First-principles data

At the AM05 level, Sr4AlGa5 in Amm2 (remark: doubtful: it includes the strain energy of another functional's geometry) shows a mixing energy relative to Sr2Ga3 and Sr2Al3 in the Cmcm structure of -5.088 meV atom⁻¹.